Cd₃Hg₄STe₆ [P1], In at the Hg position (site 2 of 4), 1 out of 8 by SCAN+rVV10 => calculated HOMO-LUMO energy gap ΔEHL 0.000 eV
Ca4Ir [I41/amd], Ru substituting for Ir, 1 in 6 by SG4 => average DOS within approximately ±0.4 eV of the Fermi level 0.608 states/eV per atom
MgTi4InN2 [P-6m2], F substituting for N, 1 in 8 by PBEsol+DMFT => maximum dynamically screened moment of a d shell in the paramagnetic state 0.199 μ_B, largest instantaneous d-shell moment m_inst 1.633 μ_B
(10-10)-oriented Ni₂AgIn surface [P-3m1], 14.6 Å thick film by r2SCAN+rVV10 => electron work function 4.25 eV
AgHg₂InSe₂S₂ [Fmm2] by HSE06 (remark: doubtful: it includes the strain energy of another functional's geometry) => mixing enthalpy with respect to I-42m AgHg₂InS₄ and I-42m AgHg₂InSe₄ 5.015 meV atom⁻¹
In2HgTe2 [P-1], neutral Te vacancy (6-fold site), 30-atom cell, from the pure elements by SOGGA (remark: doubtful: it includes the strain energy of another functional's geometry) => defect formation energy 1.52 eV
RbKNaSb [P-3m1] by r2SCAN+SOC (remark: doubtful: it includes the strain energy of another functional's geometry) => formation energy -0.57 eV/atom
Pt2In3 [P-3m1], Au substituting for In (11-fold site), 1 in 18 by OFR2 => average DOS within approximately ±0.4 eV of the Fermi level 0.259 states/eV per atom
Zn₂Ga₄SeS₇ [Pm] by HSE06+D3(BJ) => calculated energy band gap 0.72 eV
(110)-oriented TiPt₂Cu surface [P4/mmm], 6.8 Å thick film by HSE06 (remark: doubtful: it includes the strain energy of another functional's geometry) => surface energy per unit area 1.57 J/m²
Ba₂Co₃O₅ [Immm] by PBEsol => magnetic moment per atom 0.67 μ_B/atom
ZrTiSi₄ [P-1] by r2SCAN => formation energy -0.57 eV/atom
(110)-oriented FeNi₅ surface [P4/mmm], 10.4 Å thick film by HSE06 (remark: doubtful: the cells may be in different spin or electronic states, so their differences needn't come from the stated change) => magnetic moment per atom 1.24 μ_B/atom
TaTi₄C₅ [I4/m], neutral Ti vacancy, relative to the pure elements, supercell of 30 atoms by PET-OMAD-S (machine-learned potential) => defect formation energy 8.03 eV
Hf₂ZrS₄Se₂ [C2] by HSEsol => calculated lowest direct band-gap energy E_dir 2.124 eV, direction-averaged hole mass mh (harmonic mean) 0.421 m₀
Ta₃Al₂C [P4₁32], O at the C position, 1 out of 4 by r2SCAN => energy of substitution -2.01 eV
A15 Nb₃Te, Br at the Te position, 1 out of 16 by MACE-MPA-0 (machine-learned potential) => energy of substitution 2.64 eV
BaCaMn₂O₅ [P4/mmm] by PBEsol (remark: not the ground state) => average DOS within approximately ±0.4 eV of the Fermi level 0.286 states/eV per atom, spin polarization P close to the Fermi level 20.37 %, maximum site-projected spin moment 3.429 μ_B
Pb₃Zn₂S₅ [Cm] by HSE06 => calculated largest eigenvalue gap in the neighborhood of the Fermi level 1.483 eV, calculated HOMO-LUMO energy gap ΔEHL 1.483 eV
HfZrN₂O [I4mm], neutral H interstitial defect, relative to the pure elements, supercell of 25 atoms by PBEsol => defect formation energy 1.38 eV
In₆AlP₅Sb₂ [R3m] by LDA (remark: doubtful: it includes the strain energy of another functional's geometry) => formation energy -0.16 eV/atom
MgYIn [P-62m] by PBEsol => average DOS within approximately ±0.4 eV of the Fermi level 0.347 states/eV per atom
(11-20)-oriented SrCu₂Se₂ surface [P-3m1], 8.2 Å thick film by HSE06 => calculated energy band gap 1.87 eV
Au₄Cu [I4/mmm] by MACE-MPA-0 (machine-learned potential) => bulk modulus K 133 GPa